DFT results

formula, functional, remark, Ea from the adsorbed reactant [eV]
the reaction SiClF2* → SiClF* + F* on Ni/Si-terminated NiSi(111), optB88-vdW//rev-vdW-DF2, the same calculation in rev-vdW-DF2 missed its lab check, 0.72
splitting of Al(CH3)F* into co-products AlF* and CH3* on the (111) face of molybdenum, r2SCAN+rVV10//rev-vdW-DF2, the same calculation in rev-vdW-DF2 missed its lab check, 0.60